First-principles data

formula & system & method & remark & result \\
\hline
CH2NC(CH3)NC adsorbed on Ir(111) & - & rev-vdW-DF2 & - & sum of net atomic Bader charges over the adsorbate -0.51 e; Δφ on adsorption at 1.03 nm² per adsorbate -0.90 eV; highest harmonic vibrational frequency of the adsorbate 3067 cm^-1 \\
atomic O adsorbed on Mo(110) precovered with 7.1 C per nm² & 1.12 nm² cell & rev-vdW-DF2 & the surface itself rearranges; the layer rearranges into a lower form than its reference; the layer has a lower arrangement that the search missed; the search may have missed a lower arrangement of the layer; may include a further rebuilding of the surface & sum of net atomic Bader charges over the adsorbate -1.07 e; change in work function due to adsorption -0.06 eV; highest harmonic vibrational frequency of the adsorbate 527 cm^-1 \\